First-principles data

We ran GGA-PBEsol on tetragonal VZrB2 (P4/mmm) (lattice parameters set to ZrVC2 values) and found that its resistivity ρ at 300 K is 6.5 μΩ-cm.